First-principles data

[HSE06+D3(BJ)] BiTeSe4 [P2/m], ultrathin sheet, 4-layer: DOS within ~0.2 eV of EF = 0.452 states/eV per atom